In the lab, FeCr2Se4 (C2/m) shows an ordered moment of 3.4 μB (monoclinic, for Fe, neutron diffraction). When FeCr2Se4 in C2/m is calculated with DFT-r2SCAN (remark: the magnetic order is undecided), the largest atomic magnetic moment is 3.40 μB, the spontaneous magnetization is 0.00 T and the ferromagnetic stabilization energy relative to the lowest competing magnetic order is -25 meV per magnetic atom.
When AlRh4LiGe2 in R-3m, #166 is calculated with DFT-r2SCAN, the ρ is 9.35 g/cc, the energy of cohesion is 5.07 eV per atom and the density of states at the Fermi level is 0.266 per eV per atom.
We ran DFT-r2SCAN on Na2H2O in Cm, #8 and found that its bulk modulus B_0 is 30 GPa.
When Ni2CaP2 in I4/mmm, #139 (pair: Ni P) is calculated with a learned potential, the MLIP-predicted minimum pair-swap energy ΔE_swap is 3.11 eV and the ΔE of the lowest-energy competing ordering in a small cell (machine-learning potential) is 270 meV per atom.
We ran DFT-HSE06 on NaInC2O6 in R-3, #148 (remark: without LO-TO splitting) and found that its highest optical phonon frequency at Γ is 1458 cm⁻¹.
We ran r²SCAN+U, at 0 K, by one route on Sc2MnNiO6 in R3, #146 and found that its spontaneous polarization is 86.2 μC cm⁻².
We ran DFT-r2SCAN on WAlC2 in P-6m2 and found that its 1/α at 30.4 nm (TDDFT) is 39.7 nm, its 1/α at 58.4 nm (TDDFT) is 6.3 nm, its TDDFT reflectance at 30.4 nm is 0.39 % and its TDDFT reflectance at 58.4 nm is 39.1 %.
We ran PBEsol, with the gap widened to HSE06's on SmLiSe2 in R-3m, #166 (carriers: both) (remark: 4f levels left out) and found that its ε_∞ (scissor-corrected to the HSE06 gap) is 6.4 and its static relative permittivity ε_r with the bandgap opened to match HSE06 is 22.3.
We ran r²SCAN+rVV10 on CsTaB6O12 in P-31c and found that its magnetization M is 0.00 μ_B/atom.
When PON in P212121, #19 is calculated with an optimally tuned hybrid (PBE-based), the computed E_g^dir − E_g (optimally tuned hybrid) is 0.00 eV, the optimally tuned α_SR is 33.3 % and the spread of the Wannier function used for tuning is 1.47 Å².
We ran r²SCAN, from the optical spectrum on Cd2MgLi in I4/mmm, #139 (wavelength: 220, thickness: 10) and found that its Drude plasma frequency is 7.63 eV.
We ran DFT-r2SCAN on YKRb2F6 in R-3, #148 and found that its formation energy from the elements is -3.57 eV per atom.